DFT results

Crystal, Space group, System, Method, Remark, Result
nitrided GeO2 film on the Ge(001) substrate, -, Ge atom (bonded to 4 O at 1.75 to 1.76 Å; 4.2 Å into the amorphous GeO2 from the interface) in a stack, HSE06 hybrid DFT, one small model of the interface, ground-state IAO charge of Ge 1.66 e
reaction Cu(acac)2* → Cu(CH3C(O)CHC(CH2)O)(acac)* + H* on Al-terminated θ-CuAl2(001) precovered with 15.9 Al per nm², -, "1.83 nm² cell, acac: acetylacetonate", harmonic transition-state theory on optB88-vdW//rev-vdW-DF2, "the same calculation in rev-vdW-DF2 missed its lab check on clean surfaces' barriers; may be too fast, as any rise to the separated fragments isn't counted", reactive sticking coefficient at 300 °C (log10) 0.0
silicon (100) surface in the 2×1 reconstruction with one hydrogen atom bonded to each dimer atom, -, "N atom (in FN; bonded to F, and to 2 Si of the surface) of reacted NF3 (split into FN (on Si) and 2 × F (on Si)), coverage 0.85 per nm²", r2SCAN ΔSCF on r2SCAN+rVV10 geometries, "other products may be lower; less sure, as electrons probably drifted into a level that the hole pulls down", "N 1s core-level binding energy (CLBE, from the surface's pre-adsorption vacuum level, aligned to one measured peak) 403.74 eV"
"hydroxylated hexagonal La2O3(0001), with 10.0 OH per nm²", -, "C atom (in C6H16HfN2; bonded to 3 H and N; one of 2 alike) of the adsorbed product of the step O-H* + O-Hf(NEtMe)3* → (O)2Hf(NEtMe)2* + HNEtMe (earlier: Hf(NEtMe)4 binds at O-H and loses NEtMe as HNEtMe), coverage 0.83 per nm²", HSE06 ΔSCF on r2SCAN+rVV10 geometries, "its lab check passed, but had no case like this; one of several forms of this termination; the surface is metastable, as it has a lower form; the product may have lower forms; a little less sure, as it converged slowly", "C 1s core-level binding energy (CLBE, from the surface's pre-adsorption vacuum level, aligned to one measured peak) 289.09 eV"
reduced-density amorphous InGaZnO4 (ρ = 5.53 g cm⁻³), -, "Zn atom (bonded to 4 O; to 5 O without the defect; 3.73 Å from the defect) at an O vacancy holding one H (charge -1; as H on metal; the missing O was bonded to 4 In; nearest metals In at 1.9 Å, In at 2.0 Å, In at 2.5 Å, In at 2.7 Å and Ga at 3.6 Å)", r2SCAN meta-GGA, "such values missed their lab check; a learned potential made the glass; metals trap two of the electrons, and in HSE06 such forms are almost never as stable as charge +1; includes a lasting rearrangement of the glass", C_Q(⁶⁷Zn) 12.8 MHz; η (EFG) 0.71
third transition state of the Ge-O cleavage reaction in the aqueous etching of GeO2 by HF (modeled with the GeCl3-OGeH3 cluster), -, "3 further explicit waters, etchant at 1 mol/L, associative path; at this point: Ge-O breaks and H transfer", ωB97M-V/SMD//B3LYP-D4, -, WBI(Ge–O_leaving) 0.04; net atomic charge of the germanium centre from intrinsic atomic orbitals 1.32 e; IAO charge on the leaving O -0.81 e
aqueous reaction H2O + [SiF3(OB(OH)3)]⁻ → [B(OH)4]⁻ + SiF3(OH), -, "undissociated molecules at 1 mol/L in pure water, no explicit solvent", ωB97M-V/C-PCM//B3LYP-D4, checked against only a few measurements, Gibbs free energy of reaction at 25 °C 36.8 kJ/mol
dissociation of adsorbed Pt(CH2CHCH2) into adsorbed Pt(CH2CHCH) and H on Pt(111), -, -, harmonic transition-state theory on r2SCAN+rVV10//rev-vdW-DF2, "the same calculation in rev-vdW-DF2 missed its lab check on barriers; the barrier may be too low, as DFT didn't follow the whole path", "base-10 logarithm of the forward reaction rate constant in s⁻¹ at 200 °C 7.1; base-10 logarithm of the forward reaction rate constant in s⁻¹ at 300 °C 8.1; base-10 logarithm of the forward reaction rate constant in s⁻¹ at 400 °C 8.8; log10 kb (s⁻¹ per site, unit coverages) at 300 °C 7.8"
"(111)-oriented CoSi2 with a bare surface ending in the atomic planes Si, Co, Si", -, "C atom (in C4F5; bonded to F and 2 C) of reacted hexafluorobutadiene (split into C4F5 (on Co and Si) and F (on Si)), coverage 0.91 per nm²", PBEsol ΔSCF on r2SCAN+rVV10 geometries, not checked against measurements; other products may be lower, "core-level C 1s binding-energy shift (relative to C bonded to 2 C and F in gaseous C4F6, after adding the adsorbate-free surface's work function) -3.63 eV"
CH3NCH adsorbed on Si-terminated MnP-type RhSi(011) (axes b < a < c), -, -, r2SCAN+rVV10//rev-vdW-DF2, the same calculation in rev-vdW-DF2 missed its lab check, "formation energy referenced to gas-phase CH4, NH3 and H2 2.14 eV"
SiCl2OH* dissociation to SiCl2* and OH* on the silicon-terminated hexagonal MoSi2(10-11) surface, -, -, rev-vdW-DF2, this method missed its lab check, transition-state energy relative to the adsorbed reactant 0.17 eV
a free-standing (111) film of 3 cation layers cut from monoclinic (P21/c) Hf0.5Zr0.5O2, -, "Hf and Zr in alternate planes, with 4 × (O replaced by 2 F) on each face per 49 Å² cell", one-shot HSE06 on r2SCAN+rVV10 orbitals and geometries, not checked against measurements, "E_surf (mean of both faces, relative to the crystal and free HF and H2O at 0 K) -0.75 J/m2; formation energy relative to bulk monoclinic P21/c and gas-phase HF and H2O at 0 K -380.9 meV per cation; reaction energy relative to the bare film per O replaced by 2 F, consuming HF and releasing H2O (negative if favorable) -1.549 eV; change in ionization potential relative to the bare film (from the bulk VBM, averaged over both surfaces) 2.64 eV"
clean Ru(0001), -, "reaction Ru(dmbd)(CO)3 → C9H9O3Ru* + H* (by C-H scission; Ru(dmbd)(CO)3 = tricarbonyl(2,3-dimethylbutadiene)ruthenium) at a full inhibitor layer of acetic acid (bound by AcOH → C2H3O2* + ½ H2; 7.6 per nm²), less one molecule per cell,, 1.57 nm² cell", optB88-vdW//r2SCAN+rVV10, not checked against measurements, "transition-state level, with the zero of energy at the separated reactants 1.57 eV; transition-state energy relative to the adsorbed state 2.21 eV; shift of the transition-state energy by the inhibitor, inhibited less uninhibited surface, each at its best site 4.44 eV"
aqueous-phase peracetic acid oxidation of the Si-Ge bond in a SiF3-GeH3 cluster representing SiGe, -, "3 further explicit waters, etchant at 1 mol/L, multistep oxidation", B3LYP-D4/C-PCM, this method missed its lab check; ωB97M-V's barriers for Ge and SiGe are far above those from measured etch rates, ΔG(lower → upper point) at T = 25 °C using the barrier-determining pair from ωB97M-V 29.0 kJ/mol
alpha-quartz SiO2, P3221, "Mg on Si's site next to Sn on Si's site, net spin 0 μB at charge 0 and 1 μB at charge -1", DD-r2SCAN, it has rearranged away from the named sites; a lower electronic state was found; such values missed their lab check, "Eem for electron capture at q = 0 (vertical, if radiative) 1.44 eV; vertical valence-band-to-defect transition energy, initial charge 0 9.14 eV"
single K adatom on a free-standing pristine 1T-PtS2 monolayer, -, at the transition state for passing through, r2SCAN+rVV10, the spin state depends on the k-mesh, Hirshfeld magnetic moment of K 0.04 μ_B; total spin moment M_tot 3 μ_B
"amorphous Si3N4, surface groups: 4.3 NH2/nm² + 4.3 NH/nm²", -, "full inhibitor layer of butyltrihydroxysilane (bound by Si(nBu)(OH)3 + NH2* → SiC4H11O3* + NH3), 1.16 nm² cell, 3.4 molecules per nm²", r2SCAN+rVV10, one patch of a glass that a learned potential made; the slab has a lower form, "widest pinhole diameter upon removal of the most weakly adsorbed molecule 4.2 angstrom; van der Waals surface coverage 0.95; D_max of the openings in the layer 1.1 angstrom; mean molecular height above the surface, measured to the topmost atom 6.3 angstrom"
first transition state for Si–Ge bond cleavage in SiH(GeH3)2-GeH3 (SiGe cluster model) by HF in water, -, "3 further explicit waters, etchant at 1 mol/L, associative path; at this point: Si-F forms and 2 H transfers", B3LYP-D4/C-PCM, -, Si-Ge bond distance (bond to the leaving group) 2.524 angstrom; imag. freq. (abs. value) 390 cm^-1; Si···F distance for the bond being formed 1.932 angstrom; angle of the bond being formed to the leaving-group bond 177 deg
gas-phase reaction GeMe3(OEt) → GeMe2(OEt) + Me, -, -, ωB97M-V//PBE0-D3(BJ), -, "bond dissociation energy at 298 K (as an enthalpy) 334.6 kJ/mol; reaction Gibbs energy, ΔrG, at T = 298 K and p = 1 bar 284 kJ/mol; reaction Gibbs energy, ΔrG, at T = 500 K and p = 1 bar 250 kJ/mol; reaction Gibbs energy, ΔrG, at T = 700 K and p = 1 bar 215 kJ/mol"
ruthenium monoaluminide, Pm-3m, "free-standing (111) slab, 1.12 nm thick,, 13 atomic layers, both faces Al-terminated, with 6.5 Cl atoms/nm² adsorbed in an ordered layer on the top face, 300 K, current along [10-1]", PBEsol on rescaled r2SCAN geometries, not checked against measurements, "ballistic conductance per unit width 11.2 G₀/nm; ballistic conductance per unit area 0.777 ×10¹⁵ S/m²; Sharvin conductance per unit area relative to the bulk value 0.567; conductivity ratio σ/σ_bulk assuming equal, constant relaxation times 0.285; ballistic conductance normalized to the clean-film value in the same crystallographic direction 1.03"
aluminium antimonide, -, "beryllium dopant on an aluminum site (Be_Al), with the pure elements as reservoirs", rev-vdW-DF2 with HSE06 band edges, not checked against measurements, defect formation energy with EF halfway between the VBM and CBM 0.41 eV; thermodynamically stable charge state at EF = E_VBM + Eg/2 -1 e
amorphous In-Ga-Zn oxide (In:Ga:Zn = 1:2:1), -, "In atom (bonded to 6 O; 3.65 Å from the defect) at an O vacancy holding one H (charge -1; as H on metal; the missing O was bonded to 1 In and 2 Ga; nearest metals In at 1.6 Å, Ga at 1.7 Å, Ga at 2.0 Å, Zn at 3.4 Å and In at 3.8 Å)", LAK on r2SCAN geometries, "such values missed their lab check, which had only other elements; a learned potential made the glass; metals trap two of the electrons, and in HSE06 such forms are almost never as stable as charge +1", ¹¹⁵In quadrupole coupling C_Q (eQV_zz/h) 199 MHz
interstitial Cu in amorphous HfSiO4, -, Fermi level at mid-gap, r2SCAN meta-GGA, not checked against measurements; a learned potential made the glass, minimum-energy charge state q 1 e
CH3OH adsorbed on Mo(110) precovered with 1.7 PhEt per nm², -, "1.75 nm² cell, PhEt: ethylbenzene", RPBE//rev-vdW-DF2, the same calculation in rev-vdW-DF2 missed its lab check on clean surfaces; the search may have missed a lower arrangement of the layer; the clean surface's cell may differ in width, ΔE_ads relative to the clean surface (positive = weaker adsorption) 0.42 eV
gallium mononitride, -, "diffusion of interstitial arsenic, path: the lowest for long-range travel within one plane, charge +3", HSE06 hybrid DFT, a rival form or path lies close; not checked against measurements, "migration volume ΔVm = ∂Em/∂P 0.4 Å^3; rate of change of the diffusion barrier with equibiaxial tensile strain in the (001) plane -199 meV/%; lowest (signed) strain coefficient of the migration energy among orientations, under uniaxial tension along [100] -131 meV/%; maximum strain derivative of the migration barrier over orientations, uniaxial stress along [100] (tensile strain positive) -26 meV/%"
bare C54-phase TiSi2(001), -, "tetrakis(dimethylamido)hafnium adsorbed on a full inhibitor layer of butylphosphonic acid (bound by BuPO3H2 → PC4H10O3* + H*; 3.8 per nm²), less one molecule per cell,, 1.57 nm² cell", optB88-vdW//r2SCAN+rVV10, not checked against measurements; the slab has a lower form, ΔE_ads for the molecularly adsorbed state (negative = stable) -1.26 eV
monoclinic hafnium(IV) oxide, P21/c, "pair made of a fluorine interstitial defect and a silicon dopant on a hafnium site (F_i–Si_Hf), charge -1, C1 symmetry, local vibrational mode: the highest of 4, shared by the defect's Si and F", HSE06 at r2SCAN's lattice, "its lab check passed, but had no case like this", ν_harm 1091 cm^-1
"clean Si(001)-2×1, with one P atom in the nearest like top site that isn't bonded to the site", -, "reaction Si2H6(g) → Si2H5* + H* (dissociative adsorption) at the two atoms of one dimer (bare Si and bare Si), 2.36 nm² cell", transition-state theory on r2SCAN+rVV10, this method missed its lab check on barriers, "log10 of the rate in s⁻¹ per unoccupied site for gas-phase reactant at 1 Torr crossing the barrier at 400 °C 3.8; log10 of the rate in s⁻¹ per unoccupied site for gas-phase reactant at 1 Torr crossing the barrier at 600 °C 3.2; log10 of the rate in s⁻¹ per unoccupied site for gas-phase reactant at 1 Torr crossing the barrier at 800 °C 2.9; log10 of the rate in s⁻¹ per unoccupied site for gas-phase reactant at 1 Torr crossing the barrier at 1000 °C 2.7; log10 of the surface reaction rate constant in s⁻¹, starting from the adsorbed state, at 400 °C 10.0; log10 of the surface reaction rate constant in s⁻¹, starting from the adsorbed state, at 600 °C 10.3"
amorphous TiO2 surface with an OH density of 4.1 nm⁻², -, "tetrakis(dimethylamido)titanium adsorbed, 1.46 nm² cell", transition-state theory on HSE06-D3(BJ)//r2SCAN+rVV10, not checked against measurements; one patch of a glass that a learned potential made, "Arrhenius E_des for intact molecular desorption at 250 °C 1.73 eV; log10[k_des,mol (s⁻¹)] at 150 °C 3.7; log10[k_des,mol (s⁻¹)] at 250 °C 7.7; log10[k_des,mol (s⁻¹)] at 350 °C 10.3; log10[k_des,mol (s⁻¹)] at 450 °C 12.2"
surface decomposition of SiFI2* to SiI2* + F* on the Si termination of Mo3Si(110), -, -, rev-vdW-DF2, this method missed its lab check, transition-state energy relative to the adsorbed reactant 1.10 eV
Ga(OH) + F⁻ channel of DEA to gaseous GaF(OH), -, -, PBE0-D3(BJ)//ωB97X-D3(BJ), not checked against measurements, "Eth (thermochemical, 0 K) -0.04 eV"
F_O in amorphous In-Ga-Zn-O (In:Ga:Zn = 2:1:3), -, "charge -1, as a fluoride ion, with two electrons trapped near it, with F bonded to In at 2.12 Å, In at 2.15 Å", r2SCAN meta-GGA, "a learned potential made the glass; the ion has left its site, so it's more like an interstitial near a neutral vacancy; in a larger cell the conduction band may take its electrons", "maximum harmonic wavenumber ν̃_max of the defect atoms, host held fixed 443 cm^-1; Bader charge of that F -0.79 e"